scandium trialuminide (Pm-3m), Re randomly substituted for Al, 12.0 per 100 lattice sites, or 16% of the Al sites
functional: PBEsol
typical Re–Re nearest-neighbor distance: 2.70 Å
typical distance d(Re–Sc) to the closest Sc atom: 2.82 Å
typical distance d(Re–Al) to the closest Al atom: 2.73 Å
typical Sc–Sc nearest-neighbor distance: 4.00 Å
typical distance d(Sc–Al) to the closest Al atom: 2.81 Å
typical Al–Al nearest-neighbor distance: 2.76 Å